Computed values

compound; symmetry; case; functional; remark; result
amorphous SiO2 after drying, with 1.4 free OH/nm² and exposed, strained Si centers; -; "C atom (bonded to 2 H, C and N; one of 2 alike) of intact adsorbed SiMe3(NEt2), surface coverage 0.69 nm⁻²"; r²SCAN on r²SCAN+rVV10 geometries; "one small patch, and a learned potential made the glass; the surface is metastable, as it has a lower form"; "C Bader charge (ground state) 0.30 e; q_Bader(C) with the core hole (hole charge included) -0.79 e; adsorbate Bader electron gain in the core-hole state (overstates charge transfer) 0.10; spread of the C 1s initial-state shifts across like atoms (highest minus lowest) 0.10 eV"
monoclinic HfO2(-111) hydroxylated to 2.3 bridged and 2.3 terminal OH groups/nm²; -; "C atom (bonded to 2 F and 2 C; one of 4 alike) of intact adsorbed octafluorocyclobutane, surface coverage 0.76 nm⁻²"; r²SCAN on r²SCAN+rVV10 geometries; -; "C Bader charge (ground state) 1.31 e; q_Bader(C) with the core hole (hole charge included) 0.41 e; adsorbate Bader electron gain in the core-hole state (overstates charge transfer) 0.07; spread of the C 1s initial-state shifts across like atoms (highest minus lowest) 0.23 eV"
bare C54-TiSi2(001); -; "C atom (bonded to 3 H and Al, and to Ti of the surface; one of 2 alike) of intact adsorbed AlMe2(OiPr), coverage 0.64 per nm²"; r²SCAN on r²SCAN+rVV10 geometries; "the thin slab distorts; the surface is metastable, as it has a lower form; a bond of the surface opens"; "C Bader charge (ground state) -0.65 e; q_Bader(C) with the core hole (hole charge included) -1.34 e; adsorbate Bader electron gain in the core-hole state (overstates charge transfer) 0.44; spread of the C 1s initial-state shifts across like atoms (highest minus lowest) 0.24 eV"
amorphous Al2O3 surface at a coverage of 7.2 OH per nm²; -; "C atom (bonded to 2 H and 2 C; C-C 1.52 to 1.53 Å) of intact adsorbed butanal, surface coverage 0.90 nm⁻²"; r²SCAN on r²SCAN+rVV10 geometries; "one small patch, and a learned potential made the glass; the surface is metastable, as it has a lower form"; "C Bader charge (ground state) 0.04 e; q_Bader(C) with the core hole (hole charge included) -1.05 e; adsorbate Bader electron gain in the core-hole state (overstates charge transfer) 0.07"
clean Ru(0001); -; "C atom (bonded to H and 2 C, and to Ru of the surface; one of 4 alike) of intact adsorbed MgCp2, surface coverage 0.99 nm⁻²"; r²SCAN on r²SCAN+rVV10 geometries; partly dissociated, with a bond stretched by over 18%; "C Bader charge (ground state) -0.14 e; q_Bader(C) with the core hole (hole charge included) -1.25 e; adsorbate Bader electron gain in the core-hole state (overstates charge transfer) 0.77; spread of the C 1s initial-state shifts across like atoms (highest minus lowest) 0.29 eV"
hydrogen-passivated Si(111) surface with one H per outermost Si atom; -; "C atom (in CHF2; bonded to H and 2 F, and to Si of the surface) of reacted CF2 (turned into CHF2 (with H from the slab, on Si)), surface coverage 0.87 nm⁻²"; r²SCAN on r²SCAN+rVV10 geometries; other products may be lower; "C Bader charge (ground state) 0.54 e; q_Bader(C) with the core hole (hole charge included) 0.00 e; adsorbate Bader electron gain in the core-hole state (overstates charge transfer) 0.32"
clean Mo(110); -; "C atom (bonded to 2 C and N, and to Mo of the surface; C-C 1.41 to 1.45 Å, C-N 1.43 Å, C-surface Mo 2.47 Å) of intact adsorbed benzotriazole, surface coverage 0.89 nm⁻²"; r²SCAN on r²SCAN+rVV10 geometries; -; "C Bader charge (ground state) 0.17 e; q_Bader(C) with the core hole (hole charge included) -0.88 e; adsorbate Bader electron gain in the core-hole state (overstates charge transfer) 0.89"
bare W(110); -; "C atom (bonded to H, 2 C and Ru; one of 3 alike) of intact adsorbed (2,4-dimethylpentadienyl)(ethylcyclopentadienyl)ruthenium, coverage 0.88 per nm²"; r²SCAN on r²SCAN+rVV10 geometries; partly dissociated, with a bond stretched by over 18%; "C Bader charge (ground state) -0.08 e; q_Bader(C) with the core hole (hole charge included) -1.24 e; adsorbate Bader electron gain in the core-hole state (overstates charge transfer) 0.87; spread of the C 1s initial-state shifts across like atoms (highest minus lowest) 0.27 eV"
4H-SiC; P63mc; P on Si's site, 4H polytype, charge +1, on the Si site with 4 C at 1.88 to 1.89 Å; r2SCAN meta-GGA; -; "C Bader charge (mean of 4 atoms, 1.8 Å from defect centre) -2.47 e; Si Bader charge (mean of 11 atoms, 3.1 Å from defect centre) 2.73 e"
hydroxylated monoclinic ZrO2(-111), with 4.5 bridging OH per nm²; -; "C atom (in C9H17N2O3Zr; bonded to 3 H and N; one of 4 alike) of the adsorbed product of the step O-Zr(C5H5)(NMe2)2* + O3 → O-Zr(NMe2)2(C5H5O3)* (earlier: ZrCp(NMe2)3 binds at O-H and loses NMe2 as HNMe2), coverage 0.75 per nm²"; r²SCAN on r²SCAN+rVV10 geometries; the product may have lower forms; "C Bader charge (ground state) 0.37 e; q_Bader(C) with the core hole (hole charge included) -0.77 e; adsorbate Bader electron gain in the core-hole state (overstates charge transfer) 0.16; spread of the C 1s initial-state shifts across like atoms (highest minus lowest) 0.38 eV"
clean NiSi(010) (Pnma setting, b the shortest axis); -; C atom (bonded to 3 H and C) of intact adsorbed EtOH, surface coverage 0.89 nm⁻²; r²SCAN on r²SCAN+rVV10 geometries; "the thin slab distorts; the surface is metastable, as it has a lower form; the hole is probably overscreened in this small cell"; "q_Bader(C) with the core hole (hole charge included) -1.12 e; adsorbate Bader electron gain in the core-hole state (overstates charge transfer) 0.31"
bare, unpassivated (10-10) AlN; -; "C atom (bonded to H, 2 C and Ru; one of 5 alike) of intact adsorbed RuCp2, surface coverage 1.08 nm⁻²"; r²SCAN on r²SCAN+rVV10 geometries; partly dissociated, with a bond stretched by over 18%; "C Bader charge (ground state) -0.05 e; q_Bader(C) with the core hole (hole charge included) -1.18 e; adsorbate Bader electron gain in the core-hole state (overstates charge transfer) 0.33; spread of the C 1s initial-state shifts across like atoms (highest minus lowest) 0.23 eV"
clean Ir(111); -; "C atom (in CH3; bonded to 3 H, and to Ir of the surface) of the adsorbed product of the step NMe2* → NMe* + CH3* (earlier: NMe2 is adsorbed alone), surface coverage 0.98 nm⁻²"; r²SCAN on r²SCAN+rVV10 geometries; the product may have lower forms; "C Bader charge (ground state) -0.17 e; q_Bader(C) with the core hole (hole charge included) -1.10 e; adsorbate Bader electron gain in the core-hole state (overstates charge transfer) 0.71"
clean (101) face of TiO2 in the anatase structure; -; C atom (bonded to 3 H and O) of intact adsorbed MeOH, surface coverage 0.86 nm⁻²; r²SCAN on r²SCAN+rVV10 geometries; -; "C Bader charge (ground state) 0.40 e; q_Bader(C) with the core hole (hole charge included) -0.61 e; adsorbate Bader electron gain in the core-hole state (overstates charge transfer) 0.11"
bare, unpassivated (110) RuAl; -; C atom (bonded to O and Co) of intact adsorbed Co(CO)3(NO), surface coverage 1.00 nm⁻²; r²SCAN on r²SCAN+rVV10 geometries; at best metastable, as a reacted form is lower; "C Bader charge (ground state) 1.03 e; q_Bader(C) with the core hole (hole charge included) 0.39 e; adsorbate Bader electron gain in the core-hole state (overstates charge transfer) 0.95"
clean Cu(111); -; C atom (bonded to 2 H, O and C) of intact adsorbed EtOH, surface coverage 1.14 nm⁻²; r²SCAN on r²SCAN+rVV10 geometries; the hole is probably overscreened in this small cell; "q_Bader(C) with the core hole (hole charge included) -0.62 e; adsorbate Bader electron gain in the core-hole state (overstates charge transfer) 0.38"